According to r²SCAN+U, Al1 O6 V3 (C2) has an elastic constant (C46) of 5.3 GPa.

At the r²SCAN level, Al1 Cu4 In3 Se8 (P1) shows an elastic constant (C45) of -0.1 GPa, an elastic constant (C46) of 0.0 GPa and an elastic constant (C56) of -0.3 GPa.